DFT results

When a parallel-plate capacitor of wurtzite-type Al0.67Sc0.33N(0001) with both Mo(110) plates grounded (8 cation planes thick, ordered alloy with zigzag chains of the rarer cation, bcc Mo strained to fit the film, abrupt single-domain model, with 1/3 N removed for each outermost cation at its top interface, polarized toward the top interface) is calculated with PBEsol with a finer k-mesh on r²SCAN+rVV10 geometries (remark: the same calculation in HSE06 missed its lab check), the electron injection barrier at the electrode from which the polarization points away is 0.84 eV, the electron barrier height for polarization directed toward the interface is 0.78 eV, the depth of the valence-band maximum below the electrode Fermi level (P away from the interface) is 1.98 eV and the p-type SBH (polarization into the interface) is 2.04 eV.
When a wurtzite Ga0.67Sc0.33N(0001) film sandwiched between Rh-terminated RhAl(001) electrodes under short-circuit conditions (t = 8 cation layers, ordered zigzag chains of minority cations, RhAl (CsCl type) strained to film, monodomain, abrupt interfaces) is calculated with RPBE on r²SCAN+rVV10 geometries (remark: the same calculation in HSE06 missed its lab check), the electron injection barrier at the electrode from which the polarization points away is 2.05 eV, the electron barrier height for polarization directed toward the interface is 1.58 eV, the depth of the valence-band maximum below the electrode Fermi level (P away from the interface) is 1.11 eV and the p-type SBH (polarization into the interface) is 1.58 eV.
We ran HSE06 band edges on the r²SCAN+rVV10 line-up on an MFM capacitor at 0 V (ferroelectric: Pca21 HfO2 (111), both electrodes: Cr (111)) (monodomain film of 6 cation layers, body-centered cubic chromium strained to match it, abrupt interfaces, cubic fluorite as the nonpolar reference) (remark: this method missed its lab check; the electrode is strained by up to 5.6%; sensitive to spin) and found that its electron injection barrier at the electrode from which the polarization points away is 1.80 eV, its electron barrier height for polarization directed toward the interface is 2.26 eV, its depth of the valence-band maximum below the electrode Fermi level (P away from the interface) is 4.37 eV and its p-type SBH (polarization into the interface) is 3.90 eV.
When a wurtzite Al0.67Sc0.33N(0001) film sandwiched between Ti-terminated TiN(111) electrodes under short-circuit conditions (8 cation layers, zigzag-chain ordered alloy, rock-salt TiN lattice-matched to the film, abrupt monodomain, interfacial electrode metal plane at the top interface substituted by Pt, polarization directed away from the top interface) is calculated with TASK on r²SCAN+rVV10 geometries (remark: the same calculation in HSE06 missed its lab check; the electrode is strained by up to 5.6%; an electrode reconstructed), the electron injection barrier at the electrode from which the polarization points away is 2.13 eV, the electron barrier height for polarization directed toward the interface is 2.11 eV, the depth of the valence-band maximum below the electrode Fermi level (P away from the interface) is 1.84 eV and the p-type SBH (polarization into the interface) is 1.85 eV.
We ran HSE06 band edges on the r²SCAN+rVV10 line-up on a shorted Hf0.5Zr0.5O2 FeCAP (Pca21 phase, (001) orientation) with RuAl(110) on both sides (8 cation planes thick, ordered alloy, CsCl-type RuAl strained to fit the film, abrupt single-domain model, polarization counted from cubic fluorite, with 1/2 O removed for each outermost cation at its top interface, polarized away from the top interface) (remark: this method missed its lab check) and found that its electron injection barrier at the electrode from which the polarization points away is 1.85 eV, its electron barrier height for polarization directed toward the interface is 2.20 eV, its depth of the valence-band maximum below the electrode Fermi level (P away from the interface) is 3.94 eV and its p-type SBH (polarization into the interface) is 3.58 eV.
We ran TASK on r²SCAN+rVV10 geometries on a ferroelectric o-phase (Pca21) Hf0.5Zr0.5O2 (001) layer between two grounded Mo (110) contacts (8 cation planes thick, ordered alloy, bcc Mo strained to the oxide's in-plane lattice, abrupt single-domain model, P relative to fluorite (cubic), top Mo electrode with its interface plane replaced by Ru, P away from the top interface) (remark: the same calculation in HSE06 missed its lab check) and found that its electron injection barrier at the electrode from which the polarization points away is 2.20 eV, its electron barrier height for polarization directed toward the interface is 1.80 eV, its depth of the valence-band maximum below the electrode Fermi level (P away from the interface) is 3.12 eV and its p-type SBH (polarization into the interface) is 3.52 eV.
We ran PBEsol on r²SCAN+rVV10 geometries on (001)-oriented polar orthorhombic Hf0.5Zr0.5O2 (space group Pca2_1) between short-circuited oxygen-terminated RuO2(100) electrodes (8 cation planes thick, ordered alloy, rutile RuO2 strained to fit the film, abrupt single-domain model, polarization counted from cubic fluorite, with 1/2 O removed and 1/2 N added for each outermost cation at its top interface, polarized away from the top interface) (remark: the same calculation in HSE06 missed its lab check; an electrode reconstructed; sensitive to spin) and found that its electron injection barrier at the electrode from which the polarization points away is 2.50 eV, its electron barrier height for polarization directed toward the interface is 1.61 eV, its depth of the valence-band maximum below the electrode Fermi level (P away from the interface) is 1.52 eV and its p-type SBH (polarization into the interface) is 2.41 eV.
When a shorted metal/Al0.86B0.14N/metal structure ((0001)-oriented wurtzite film, Ti(0001) electrodes) (8-cation-layer film, minority cations ordered in zigzag chains, hcp-Ti electrodes strained to the film lattice, monodomain) is calculated with RPBE on r²SCAN+rVV10 geometries (remark: the same calculation in HSE06 missed its lab check; an electrode reconstructed; an interface reacted), the electron injection barrier at the electrode from which the polarization points away is 1.33 eV, the electron barrier height for polarization directed toward the interface is 1.34 eV, the depth of the valence-band maximum below the electrode Fermi level (P away from the interface) is 2.82 eV and the p-type SBH (polarization into the interface) is 2.82 eV.
We ran r²SCAN+rVV10 on a shorted capacitor of polar (Pca21) ZrO2 (111) between Ru(0001) electrodes (6 cation planes thick, hcp Ru strained to fit the film, abrupt single-domain model, polarization counted from cubic fluorite, with 1/2 F added for each outermost cation at its top interface, polarized toward the top interface) (remark: the same calculation in HSE06 missed its lab check; rough, as the potential in the film isn't linear; the film became distorted at an interface) and found that its electron injection barrier at the electrode from which the polarization points away is 1.75 eV, its electron barrier height for polarization directed toward the interface is 1.96 eV, its depth of the valence-band maximum below the electrode Fermi level (P away from the interface) is 2.72 eV and its p-type SBH (polarization into the interface) is 2.51 eV.
When a shorted metal/AlN/metal structure ((0001)-oriented wurtzite film, Ru(0001) electrodes) (8 cation planes thick, hcp Ru strained to fit the film, abrupt single-domain model, with 1/3 N added for each outermost cation at its top interface, polarized away from the top interface) is calculated with LDA on r²SCAN+rVV10 geometries (remark: the same calculation in HSE06 missed its lab check), the electron injection barrier at the electrode from which the polarization points away is 2.14 eV, the electron barrier height for polarization directed toward the interface is 2.80 eV, the depth of the valence-band maximum below the electrode Fermi level (P away from the interface) is 2.20 eV and the p-type SBH (polarization into the interface) is 1.55 eV.
We ran PBEsol in Quantum ESPRESSO on r²SCAN+rVV10 geometries on (001)-oriented polar orthorhombic Hf0.5Zr0.5O2 (space group Pca2_1) between short-circuited nitrogen-terminated WN(0001) electrodes (8 cation layers, ordered cation arrangement, NiAs-type WN pseudomorphic to the film, single ferroelectric domain, abrupt junctions, P relative to centrosymmetric cubic fluorite) (remark: the same calculation in HSE06 missed its lab check; the electrode is strained by up to 7.2%; the relaxation didn't fully converge; an electrode reconstructed) and found that its electron injection barrier at the electrode from which the polarization points away is 0.95 eV, its electron barrier height for polarization directed toward the interface is 2.79 eV and its p-type SBH (polarization into the interface) is 1.30 eV.
When a short-circuited CoSi2(001)/Hf0.5Zr0.5O2(001)/CoSi2(001) capacitor with a ferroelectric Pca2_1 film and Si-terminated electrodes (8 cation planes thick, ordered alloy, fluorite-type CoSi2 strained to fit the film, abrupt single-domain model, polarization counted from cubic fluorite, with 1/2 O removed for each outermost cation at its top interface, polarized away from the top interface) is calculated with LDA on r²SCAN+rVV10 geometries (remark: the same calculation in HSE06 missed its lab check; the electrode is strained by up to 5.1%), the electron injection barrier at the electrode from which the polarization points away is 1.43 eV, the electron barrier height for polarization directed toward the interface is 1.30 eV, the depth of the valence-band maximum below the electrode Fermi level (P away from the interface) is 2.55 eV and the p-type SBH (polarization into the interface) is 2.68 eV.
We ran LDA on r²SCAN+rVV10 geometries on a shorted capacitor of polar (Pca21) Hf0.5Zr0.5O2 (111) between Ru(0001) electrodes (6 cation planes thick, ordered alloy, hcp Ru strained to fit the film, single domain, polarization counted from cubic fluorite, with Ga in place of all the outermost cations and 1/2 O removed for each outermost cation at its top interface, polarized toward the top interface) (remark: the same calculation in HSE06 missed its lab check; an interface reacted) and found that its electron injection barrier at the electrode from which the polarization points away is 1.54 eV, its electron barrier height for polarization directed toward the interface is 2.33 eV, its depth of the valence-band maximum below the electrode Fermi level (P away from the interface) is 2.42 eV and its p-type SBH (polarization into the interface) is 1.64 eV.
We ran HSE06 band edges on the r²SCAN+rVV10 line-up on a (001) slab of ZrO2 in the monoclinic P21/c phase between shorted Rh(110) capacitor plates (8-cation-layer film on the polar-phase lattice, 2-fold axis a parallel to the polar phase's long axis, fcc Rh coherently strained to the film, sharp interfaces, monodomain) (remark: this method missed its lab check) and found that its n-type Schottky barrier height ΦBn (mean of the two interfaces) is 1.77 eV and its hole Schottky barrier φp (top and bottom interface average) is 3.51 eV.
We ran TASK on r²SCAN+rVV10 geometries on a shorted capacitor of tetragonal (P4mm) PbTiO3 (001) between Au(001) electrodes (16 cation planes thick, ending in TiO2 below and PbO above, fcc Au strained to fit the film, abrupt single-domain model, polarized toward the top interface) (remark: the same calculation in HSE06 missed its lab check; the electrode is strained by up to 5.7%) and found that its electron injection barrier at the electrode from which the polarization points away is 1.46 eV, its electron barrier height for polarization directed toward the interface is 0.42 eV, its depth of the valence-band maximum below the electrode Fermi level (P away from the interface) is 1.05 eV and its p-type SBH (polarization into the interface) is 2.08 eV.
We ran PBEsol in Quantum ESPRESSO on r²SCAN+rVV10 geometries on a ZrO2(001) thin-film capacitor (polar Pca21 phase, LaO-terminated LaNiO3(001) electrodes, short-circuited) (film of 8 cation planes, cubic perovskite LaNiO3 strained to match the film, sharp interfaces with a single domain, polarization referenced to cubic fluorite) (remark: the same calculation in HSE06 missed its lab check; the electrode is strained by up to 5.7%; an electrode reconstructed) and found that its electron injection barrier at the electrode from which the polarization points away is 2.48 eV, its electron barrier height for polarization directed toward the interface is 2.14 eV, its depth of the valence-band maximum below the electrode Fermi level (P away from the interface) is 1.34 eV and its p-type SBH (polarization into the interface) is 1.67 eV.
We ran TASK on r²SCAN+rVV10 geometries on a shorted capacitor of polar (Pca21) Hf0.5Zr0.5O2 (111) between Pt(111) electrodes (6 cation planes thick, ordered alloy, fcc Pt strained to fit the film, abrupt single-domain model, polarization counted from cubic fluorite, with 1 O removed for each outermost cation at its top interface, polarized away from the top interface) (remark: the same calculation in HSE06 missed its lab check) and found that its electron injection barrier at the electrode from which the polarization points away is 1.91 eV, its electron barrier height for polarization directed toward the interface is 2.82 eV, its depth of the valence-band maximum below the electrode Fermi level (P away from the interface) is 3.45 eV and its p-type SBH (polarization into the interface) is 2.54 eV.
When a shorted metal/Ga0.67Sc0.33N/metal structure ((0001)-oriented wurtzite film, Re(0001) electrodes) (8-cation-layer film, minority cations ordered in zigzag chains, hcp-Re electrodes strained to the film lattice, monodomain) is calculated with RPBE on r²SCAN+rVV10 geometries (remark: the same calculation in HSE06 missed its lab check; an interface reacted), the electron injection barrier at the electrode from which the polarization points away is 1.41 eV, the electron barrier height for polarization directed toward the interface is 1.54 eV, the depth of the valence-band maximum below the electrode Fermi level (P away from the interface) is 1.73 eV and the p-type SBH (polarization into the interface) is 1.60 eV.
When a parallel-plate capacitor of wurtzite-type AlN(0001) with both Pt(111) plates grounded (8 cation planes thick, fcc Pt strained to fit the film, single domain, with 1/3 F added for each outermost cation at its top interface, polarized toward the top interface) is calculated with PBEsol with a finer k-mesh on r²SCAN+rVV10 geometries (remark: the same calculation in HSE06 missed its lab check; an electrode reconstructed), the electron injection barrier at the electrode from which the polarization points away is 2.94 eV, the electron barrier height for polarization directed toward the interface is 2.42 eV, the depth of the valence-band maximum below the electrode Fermi level (P away from the interface) is 1.26 eV and the p-type SBH (polarization into the interface) is 1.78 eV.
We ran r²SCAN+rVV10 on an MIM capacitor of t-phase (P42/nmc) ZrO2 (100) with its N-terminated TiN(111) top and bottom electrodes shorted (8 cation planes, film clamped to the polar phase's lattice, pseudocubic indices, fourfold axis in-plane along the polar phase's long axis, rock-salt TiN strained to the film, abrupt single-domain model) (remark: the same calculation in HSE06 missed its lab check; an electrode reconstructed) and found that its n-type Schottky barrier height ΦBn (mean of the two interfaces) is 1.78 eV and its hole Schottky barrier φp (top and bottom interface average) is 2.84 eV.
We ran PBEsol on r²SCAN+rVV10 geometries on a shorted metal/Al0.86Sc0.14N/metal structure ((0001)-oriented wurtzite film, Co(0001) electrodes) (8-cation-layer film, minority cations ordered in zigzag chains, hcp-Co electrodes strained to the film lattice, monodomain model with sharp interfaces) (remark: the same calculation in HSE06 missed its lab check; an electrode reconstructed) and found that its electron injection barrier at the electrode from which the polarization points away is 1.58 eV, its electron barrier height for polarization directed toward the interface is 1.79 eV, its depth of the valence-band maximum below the electrode Fermi level (P away from the interface) is 1.81 eV and its p-type SBH (polarization into the interface) is 1.60 eV.
When a shorted capacitor of polar (Pca21) Hf0.5Zr0.5O2 (001) on Ti-ended TiN(111) and under Mo(110) (8 cation planes thick, ordered alloy, rock-salt TiN and bcc Mo strained to fit the film, abrupt single-domain model, polarization counted from cubic fluorite, polarized away from the top interface) is calculated with HSE06 band edges on the r²SCAN+rVV10 line-up (remark: this method missed its lab check; the film became distorted at an interface), the electron injection barrier at the electrode from which the polarization points away is 1.91 eV, the electron barrier height for polarization directed toward the interface is 0.81 eV, the depth of the valence-band maximum below the electrode Fermi level (P away from the interface) is 3.81 eV and the p-type SBH (polarization into the interface) is 4.92 eV.
When a shorted capacitor of polar (Pca21) Hf0.5Zr0.5O2 (001) on Ti-ended TiN(111) and under RuAl(110) (8 cation planes thick, ordered alloy, rock-salt TiN and CsCl-type RuAl strained to fit the film, abrupt single-domain model, polarization counted from cubic fluorite, polarized away from the top interface) is calculated with r²SCAN+rVV10 (remark: the same calculation in HSE06 missed its lab check; the film became distorted at an interface), the electron injection barrier at the electrode from which the polarization points away is 1.52 eV, the electron barrier height for polarization directed toward the interface is 0.37 eV, the depth of the valence-band maximum below the electrode Fermi level (P away from the interface) is 3.05 eV and the p-type SBH (polarization into the interface) is 4.19 eV.
We ran r²SCAN+rVV10 on a shorted capacitor of wurtzite Al0.67Sc0.33N (0001) between Pt(111) electrodes (8 cation planes thick, ordered alloy with zigzag chains of the rarer cation, fcc Pt strained to fit the film, abrupt single-domain model, with Al in place of the metal of the electrode's first plane at its top interface, polarized away from the top interface) (remark: the same calculation in HSE06 missed its lab check; an electrode reconstructed) and found that its electron injection barrier at the electrode from which the polarization points away is 2.16 eV, its electron barrier height for polarization directed toward the interface is 2.19 eV, its depth of the valence-band maximum below the electrode Fermi level (P away from the interface) is 1.17 eV and its p-type SBH (polarization into the interface) is 1.14 eV.